r²SCAN+D3(BJ) run on C3ClN (space group P21/m), at 3 GPa finished: mean electron mass = 0.90 electron masses
r²SCAN run on hexagonal LiO (space group P63/mmc), -3% biaxial strain in the (10-10) plane finished: mean electron mass = 0.98 electron masses
r²SCAN run on Sc2S2Te (space group Immm) finished: mean electron mass = 0.72 electron masses
mBJ run on Mg2Cd2ZnS5 (space group Imm2) finished: mean electron mass = 0.30 electron masses
HSE06 run on SrSn2NiF8 (space group P2/m), cell parameters taken from SrCo2NiF8 finished: mean electron mass = 0.61 electron masses
PBEsol run on BaBF5 (space group Pmn21), +1% isotropic strain within the (001) plane finished: mean electron mass = 0.57 electron masses
r²SCAN+D3(BJ) run on C4H10F4GeS2 (space group P21/c), at 4.5 GPa (remark: doubtful: two programs disagree under rVV10) finished: mean electron mass = 1.68 electron masses
PBEsol run on Mg3TeSe2 (space group Immm), -1% isotropic strain within the (010) plane finished: mean electron mass = 0.26 electron masses
GAM run on CaLu2ZrO6 (space group R3) finished: mean electron mass = 0.60 electron masses
rSCAN run on HfCSi2O8 (space group P3) finished: mean electron mass = 0.66 electron masses
TPSS run on PbCd4Se5 (space group R3m) finished: mean electron mass = 0.19 electron masses
MGGAC run on aluminum arsenate (space group C2) finished: mean electron mass = 0.74 electron masses
LAK run on sodium antimonate (space group Cmcm), -2% [010] uniaxial strain finished: mean electron mass = 0.42 electron masses
rMS-RPBEl run on YSc4InN6 (space group P3m1) finished: mean electron mass = 0.36 electron masses
HSE06 run on CaOF (space group C2/m), +3.6% biaxial strain parallel to (001), zero out-of-plane strain finished: mean electron mass = 0.89 electron masses
PBEsol run on CsGaTe2 (space group Ama2) finished: mean electron mass = 0.66 electron masses
PBEsol+D3(BJ) run on AsFCl2 (space group Cm), at 1 GPa finished: mean electron mass = 0.84 electron masses
rVV10 run on C10H7P3 (space group P-1) (remark: doubtful) finished: mean electron mass = 0.97 electron masses
PBEsol run on SnTiO3 (space group Amm2) finished: mean electron mass = 0.96 electron masses
rVV10 run on C10H8Br2Cl2N2Pt (space group P-1) finished: mean electron mass = 2.93 electron masses
PBEsol run on platinum(II) sulfide (space group P42/m), +0.75% [100]/[001] shear strain (remark: doubtful: the gap is so narrow that the bands may be inverted) finished: mean electron mass = 0.78 electron masses
PBEsol run on 36H-silicon carbide, under uniaxial strain of +4.5% in the [0001] direction, other dimensions fixed finished: mean electron mass = 0.57 electron masses [expt.: unstrained SiC (phase not stated): electron mass 0.6 m_e]
N12 run on Rb2K2ZnBi2 (space group R-3m) finished: mean electron mass = 0.16 electron masses
r²SCAN run on Pb4SnSe2Te3 (space group Imm2), +4.5% isotropic strain within the (010) plane finished: mean electron mass = 0.18 electron masses